Simulation summary

Formula	Space group	Case	Method	Remark	LTC at 300 K with the defect modelled solely by its mass difference ΔM [W/m·K]
4H-silicon carbide	P6₃mc, hexagonal	Ni_Si, 4H, Si(h) site, charge state -1, 3 unpaired electrons, free-carrier scattering neglected, defect concentration 1×10²⁰ cm⁻³, directionally averaged	HSE06 (partly with r²SCAN force constants) + T-matrix and Boltzmann transport	the same calculation in r2SCAN missed its lab check on dopants that give free carriers; leaves out scattering by the defect's spin or reorientation; from a small supercell, whose images affect the defect strongly	291